DFT results

With r2SCAN+rVV10, we obtain for C11H11N5O5 (#2) a volume of 9 Å^3/atom. With r2SCAN+rVV10, we obtain for Hg2Se2Br (P-1) a volume of 28 Å^3/atom. Calculations on Mn5Fe(PO4)6 (#1) with r2SCAN+U yield a volume of 12 Å^3/atom. Calculations on ZnAl7 (Fm-3m) with DFT-r2SCAN yield a volume of 16 Å^3/atom. With DFT-r2SCAN, we obtain for Rb3H3P2O8 (C2/m) a volume of 14 Å^3/atom. With r2SCAN+rVV10, we obtain for RbAuThSe3 (#63) a volume of 29 Å^3/atom. With DFT-r2SCAN, we obtain for CaPt2GaSn (P4/nmm) a volume of 20 Å^3/atom. Calculations on NaSrCoH6 (#216) with DFT-r2SCAN yield a volume of 10 Å^3/atom.